Computed values

formula & symmetry & system & method & remark & result \\
\hline
Cd3SSeTe & Imm2 & (100) surface, 4.4 Å film & GGA-PBEsol & - & ionisation energy 5.43 eV \\
(010) monoclinic GaAl$_{3}$PAs$_{3}$ surface & No. 8 & 10.0-Å-thick slab & SCAN & - & ionisation energy 5.58 eV \\
trigonal NbMoS$_{2}$Se$_{2}$ & No. 156 & tungsten replacing molybdenum, 1 in every 4 substituted & r2SCAN+D3(BJ) & - & ΔE$_{sub}$ 0.30 eV \\
Hf2TiS6 & P-1 & V substituting for Ti, 1 in 4 & DFT-LDA & - & M$_{tot}$ per cell 1.015 Bohr magnetons; largest local spin magnetic moment μ$_{spin}$ 0.801 Bohr magnetons \\
trigonal TaWMoN$_{3}$ & No. 156 & neutral nitrogen-site vacancy (next to 3 Ta and 3 W), 24-atom simulation cell, with respect to the elemental phases & DFT-LDA & doubtful: it includes the strain energy of another functional's geometry & defect formation enthalpy ΔH$_{f}$ 3.46 eV \\
LiMg2Pt & R-3m & under +2% of biaxial strain in the (111) plane & WC & - & density of states within about 0.4 eV of the Fermi energy 0.354 states/eV per atom \\
Ba2Mg & I4/mcm & - & GGA-PBEsol & - & frequency of the lowest Γ-point optical mode (negative values denote imaginary frequencies) 41.48 cm-1 \\
tetragonal RbFe$_{2}$As$_{2}$ & No. 139 & - & GGA-PBEsol & - & net magnetization 0.28 μ_B/atom \\